* Pu2HgLiO8 (Cmmm): r²SCAN+U Pu magnetic moment 1.51 μB
* Fe8Ti3Sc (R3m): r2SCAN Sc magnetic moment -0.55 μB
* C24H40CoN2Si2 (P-1): r²SCAN+rVV10 Co magnetic moment 0.81 μB
* dilithium hexafluoroiridate (P42/mnm): r2SCAN Ir magnetic moment 0.51 μB
* PuYbBa2O6 (C2/m): r2SCAN Yb magnetic moment 0.92 μB
* RuSr2LiO6 (P21/c): r2SCAN Ru magnetic moment 0.55 μB
* PuPt3K2O12 (R-3m): r2SCAN Pt magnetic moment 0.29 μB, Pu magnetic moment -1.25 μB
* YCrBr6 (C2): r²SCAN+U+rVV10 Cr magnetic moment 2.91 μB
* PaNi2TeO8 (Cmmm): r²SCAN+U Ni magnetic moment 1.57 μB, Pa magnetic moment -0.04 μB
* AgCr2Te4 (Fd-3m): r²SCAN+rVV10 Ag magnetic moment -0.05 μB, Cr magnetic moment 3.11 μB, Te magnetic moment -0.17 μB
* IrPdCoO6 (P-31c): r²SCAN+U Co magnetic moment 2.52 μB, Pd magnetic moment -0.03 μB, Ir magnetic moment -0.98 μB, O magnetic moment -0.19 μB
* SnEu (Cmcm): r2SCAN Eu magnetic moment 6.90 μB, Sn magnetic moment -0.04 μB
* PuPtK2O6 (Fm-3m): r2SCAN Pt magnetic moment 0.05 μB, Pu magnetic moment 2.06 μB, O magnetic moment -0.08 μB
* KNpO11N3 (C2/c): r²SCAN+U Np magnetic moment 0.79 μB
* Ba2RhO4 (I41/acd): r2SCAN Rh magnetic moment 0.51 μB
* PuSr2K3O6 (C2/m): r²SCAN+U Pu magnetic moment 2.82 μB